Computed values

| Compound | Symmetry | Case | Method | ΔE_rxn for hydrolytic decomposition yielding HF [eV per H₂O] |
|---|---|---|---|---|
| CsMnCrF7 | C2 | anion: F | r2SCAN+U | 0.24 |